DFT results

RPBE//r2SCAN+rVV10 gives ZrN(100) from a bare start, with 1.2 N per nm² substituted, each by 2 O (simulation cell with a 0.84 nm² cross-section parallel to the surface) a work function of 2.67 eV and a change in work function from the unmodified surface of 0.54 eV.
ωB97M-V without VV10//ωB97X-D3(BJ) predicts that gaseous NbF5(SMe2) (name: (dimethyl sulfide)pentafluoroniobium) has a dipole moment of 4.71 D.
ωB97M-V/C-PCM//B3LYP-D4 with no outer waters predicts that the aqueous equilibrium [Al(C2H4NO2)(H2O)4]²⁺ + C2H4NO2⁻ ⇌ [Al(C2H4NO2)2(H2O)2]⁺ + 2 H2O (ligand, in any protonation state: glycinate) (remark: the same calculation in ωB97M-V/SMD missed its lab check) has a log10 of the binding constant at 25 °C of 24.4.
PBE0-D3(BJ)//ωB97X-D3(BJ) predicts that the ligand redistribution W(CH₃)₆(g) + SiH₂Cl₂(g) → W(CH₃)₅Cl(g) + SiH₂ClCH₃(g) (remark: not checked against measurements) has an activation enthalpy at 298 K (from separated reactants, singlet path) of 126.9 kJ/mol.
PBEsol on HSE06 geometries predicts that Co on Ge's site in rutile GeO2 (P42/mnm) (charge -2, spin 3/2, about D2h symmetry, nucleus: O with 2 Ge at 1.81 Å and 1 Co at 2.01 Å, 2.01 Å from the atom with the most spin, mean of 4 alike) has an isotropic ¹⁷O hyperfine coupling a of -19.6 MHz, an axial ¹⁷O hyperfine coupling b (A∥ = a + 2b) of -3.12 MHz, a quadrupole coupling eQVzz/h of ¹⁷O of -6.82 MHz and a net spin on the atom (in its Voronoi cell) of 0.061 electrons.
HSE06 ΔSCF on r2SCAN+rVV10 geometries gives a Co atom (in C12H10Co2O6; bonded to 6 C and Co) of reacted dicobalt hexacarbonyl tert-butylacetylene (rearranged) on hydroxylated monoclinic ZrO₂(1̄11) surface (4.5 bridging OH/nm²) (adsorbed at an areal density of 0.75/nm²) (remark: not checked against measurements; other products may be lower; less sure for a transition metal in a compound) a core-level Co 2p3/2 binding-energy shift (relative to Co bonded to 5 C and Co in gaseous CCTBA) of -0.82 eV.
r2SCAN ΔSCF on HSE06 geometries predicts that an Al atom (bonded to 1 O at 1.79 Å, 1 C at 1.99 Å and 2 Al at 2.57 to 2.59 Å; 1.2 Å from the defect's centre; 1.2 Å into the amorphous Al2O3 from the interface at the C face (000-1) of 4H-SiC) at an O vacancy (charge -1; spin moment 1 μB; 1.8 Å into the amorphous Al2O3 from the interface at the C face (000-1) of 4H-SiC) in a stack of Al₂O₃ on (0001) 4H-SiC (remark: atoms' shifts narrowly missed their lab check; one small model of the interface; the mean of any spin-split line; the frozen core made Al's shifts 12% off in test molecules) has a core-level Al 2p binding-energy shift (relative to the mean line inside the amorphous Al2O3 without the defect) of -2.75 eV.
r2SCAN+rVV10 predicts that a shorted capacitor of polar (Pca21) HfO2 (001) between Mo(110) electrodes (8 cation planes thick, bcc Mo strained to fit the film, abrupt single-domain model, polarization counted from cubic fluorite, with 1/2 O added and 1/2 H added for each outermost cation at its top interface, polarized away from the top interface) (remark: not checked against measurements) has a shift of the top interface's electron barrier from the stoichiometric interface's of 0.02 eV.
RPBE//rev-vdW-DF2 predicts that the reaction SiCl4* → SiCl3* + Cl* on Ni-terminated δ-Ni2Si(100) (axes b < a < c) precovered with 3.8 SiCl per nm² (1.05 nm² cell) (remark: not checked against measurements) has a reaction energy (each species adsorbed separately) of -0.80 eV.
rev-vdW-DF2 predicts that CoH(PF₃)₄ on the Si-terminated (111) surface of CoSi₂ precovered with 6.1 Co/nm² (1.49 nm² of surface per periodic cell) (remark: this method missed its lab check on clean surfaces; an adsorbed state may be short-lived) has an adsorption energy (negative if bound) of -1.00 eV.
HSE06 predicts that a single tin atom adsorbed on a suspended InSe monolayer (remark: a further charge may be stable) has a most stable charge with Fermi level in mid gap of 1 e, a highest stable charge of 2 e and a lowest stable charge of 0.00 e.
r2SCAN+rVV10 predicts that a gain peak (mostly the C-H stretch of CH3 bonded to three Mo) in the infrared difference spectrum (after less before, reacting groups only, field normal to the surface, 20 cm-1 line width) of the step InMe3 → InMe2* + Me* on pristine Mo(110) (cell covering 1.1 square nanometres) (remark: such values missed their lab check in r2SCAN+rVV10; the product may have lower forms) has a harmonic wavenumber of 2650 cm-1.